TiMnRh<sub>6</sub> (space group P4/mmm) | r2SCAN | EFG V<sub>zz</sub> (Ti): -0.42 ×10²¹ V/m² | EFG asymmetry parameter η at the Ti site: 0.00 | Ti quadrupolar coupling constant C<sub>Q</sub> (absolute value): 2.49 MHz | Ti NQR frequency ν<sub>NQR</sub> (highest line): 0.533 MHz | EFG V<sub>zz</sub> (Mn): 0.55 ×10²¹ V/m² | EFG asymmetry parameter η at the Mn site: 0.00
Ba<sub>2</sub>MgZn<sub>4</sub>Ga<sub>3</sub> (space group P-4m2) | r2SCAN | Ba 5d partial density of states at the Fermi level per eV per Ba atom: 0.70 | Zn 3d partial density of states at the Fermi level per eV per Zn atom: 0.012 | Ga 4s partial density of states at the Fermi level per eV per Ga atom: 0.027 | Ga 4p partial density of states at the Fermi level per eV per Ga atom: 0.63
Pd<sub>2</sub>CuGa<sub>6</sub> (space group P-3m1) | r2SCAN | shear modulus: 26.4 GPa | E-modulus: 73.1 GPa | Poisson's ratio ν: 0.38 | density: 7.63 g cm⁻³ | bulk modulus of elasticity: 104 GPa | universal anisotropy factor A<sub>U</sub>: 0.60
LaSbO2Se (space group Cmcm) | r2SCAN | avg. Bader charge (La): 2.04 e | avg. Bader charge (Sb): 1.84 e | avg. Bader charge (O): -1.33 e | avg. Bader charge (Se): -1.22 e
Ti<sub>4</sub>Pt<sub>5</sub>Zn (space group P4/mmm) | r2SCAN | DOS at the Fermi level: 0.45 per eV per atom
HfCu<sub>6</sub>Zn<sub>5</sub> (space group Cmmm) | r2SCAN | volume: 13.2 Å^3/atom
TiVW<sub>4</sub> (space group C2/m) | r2SCAN | volume: 15.5 Å^3/atom
Ti<sub>4</sub>Pd<sub>4</sub>Zn (space group I4/mmm) | r2SCAN | unscreened plasma frequency: 2.66 eV | rms Fermi velocity ⟨v_F²⟩^(1/2): 2.33 ×10⁵ m/s | resistivity–mean free path product (ρλ): 17.7 ×10⁻¹⁶ Ω m² | lowest plasma frequency ω<sub>p</sub>: 2.44 eV | maximum plasma frequency: 2.76 eV | ρ<sub>0λ</sub> along the best axis: 16.7 ×10⁻¹⁶ Ω m²